First-principles data

| Crystal | System | Functional | Remark | Core-level Zn 2p binding-energy shift (relative to its element's mean in the defect-free film) [eV] |
|---|---|---|---|---|
| amorphous InGaZnO₄ quenched at 270 K/ps | Zn atom (neighbours O at 1.86, 1.87 and 1.89 Å; nearest metal Ga at 2.75 Å; 2.62 Å from the defect) at an O vacancy (charge +2; the missing O was bonded to 1 In and 2 Zn; nearest metals Zn at 2.6 Å, Zn at 2.7 Å, In at 3.1 Å, Zn at 3.5 Å and Ga at 3.6 Å) | r²SCAN ΔSCF | not checked against measurements; a learned potential made the glass; includes a lasting rearrangement of the glass; without the cell's charged background, about 0.2 eV higher per unit of positive charge | 0.62 |